DFT results

[r2SCAN] Mg4Cd2SOTe4 (space group C2, No. 5) (remark: doubtful): hole mass (harmonic mean over directions) = 0.422 m_e
[WC] LuLaS2F2 (space group C2/m, No. 12): hole mass (harmonic mean over directions) = 0.538 m_e
[SG4] Na2SnCl4F2 (space group C2/m) (remark: doubtful): hole mass (harmonic mean over directions) = 2.173 m_e
[r2SCAN+D4] InAl3Ca2O8 (space group Pm, No. 6) (remark: doubtful): hole mass (harmonic mean over directions) = 1.450 m_e
[r2SCAN] Nb3AgO8 (space group C2/c, No. 15): hole mass (harmonic mean over directions) = 2.037 m_e
[PBEsol] BaRaZrSnO6 (space group F-43m) (remark: doubtful): hole mass (harmonic mean over directions) = 1.219 m_e
[HSEsol+SOC] Cd3ZnSTe3 (space group Cm, No. 8): hole mass (harmonic mean over directions) = 0.220 m_e, energy of mixing from Zn4STe3 and Cd4STe3 in the I-42m structure = 3.300 meV/atom
[mBJ] InAsO4 (indium arsenate) (space group Cmcm, No. 63): hole mass (harmonic mean over directions) = 2.101 m_e
[r2SCAN] InYF4 (space group C2/c, No. 15): hole mass (harmonic mean over directions) = 1.208 m_e
[WC] ordered Mg0.5Zn0.5O (space group R3m, No. 160), -2% equibiaxial strain in (0001) (remark: doubtful): hole mass (harmonic mean over directions) = 0.725 m_e
[TASK] SiTeS (space group I2_12_12_1, No. 24): hole mass (harmonic mean over directions) = 0.818 m_e
[LDA] CaIn2O4 (calcium indate) (space group Fd-3m, No. 227) (remark: doubtful): hole mass (harmonic mean over directions) = 1.752 m_e
[r2SCAN+rVV10+SOC] Ge4SSeTe2 (space group R3m, No. 160) (remark: doubtful: the gap is so narrow that the bands may be inverted): hole mass (harmonic mean over directions) = 0.232 m_e
[LDA] ZnCuAgSiTeSe3 (space group P1, No. 1): hole mass (harmonic mean over directions) = 0.217 m_e, energy of mixing from AgCuZnSiSe4 and AgCuZnSiTe4 in the I-4 structure = 11.24 meV/atom
[vdW-DF3-opt1] AlKSbH (space group R3m, No. 160): hole mass (harmonic mean over directions) = 0.264 m_e, shear modulus (Hill average) = 16.85 GPa, Young's modulus (Hill average) = 42.39 GPa, elastic constant C11 = 67.51 GPa, elastic constant C12 = 24.53 GPa
[r2SCAN+D3(BJ)] HfZnO3 (space group R-3, No. 148) (remark: doubtful): hole mass (harmonic mean over directions) = 1.583 m_e
[r2SCAN] MgB2GeN4 (space group I-42m) (remark: doubtful): hole mass (harmonic mean over directions) = 0.682 m_e
[PBEsol] LiZnP (lithium zinc phosphide) (space group P4/nmm, No. 129): hole mass (harmonic mean over directions) = 0.321 m_e, shear modulus (Hill average) = 27.27 GPa, Young's modulus (Hill average) = 70.19 GPa, elastic constant C11 = 140.3 GPa, elastic constant C12 = 6.96 GPa
[LDA] Sc2LaCs3S6 (space group Cm, No. 8) (remark: doubtful): hole mass (harmonic mean over directions) = 0.675 m_e
[PBEsol] CdZnBe4Se6 (space group P1, No. 1): hole mass (harmonic mean over directions) = 0.352 m_e, shear modulus (Hill average) = 38.40 GPa, Young's modulus (Hill average) = 97.56 GPa, highest zone-centre vibration of the computed cell = 523.5 cm⁻¹, energy of mixing from Be2ZnSe3 and Be2CdSe3 in the Cc structure = 4.776 meV/atom, Poisson's ratio (Hill average) = 0.270
[r2SCAN] Zn2Cd2MgTe5 (space group Imm2, No. 44): hole mass (harmonic mean over directions) = 0.279 m_e
[HSE06] RbCdCl3 (rubidium cadmium chloride) (space group P6_3/mmc, No. 194) (remark: doubtful): hole mass (harmonic mean over directions) = 1.178 m_e
[r2SCAN] RhNaTe2 (space group R-3m, No. 166): hole mass (harmonic mean over directions) = 0.622 m_e
[r2SCAN+D3(BJ)] NbMg3SbO8 (space group R3m, No. 160) (remark: doubtful): hole mass (harmonic mean over directions) = 1.450 m_e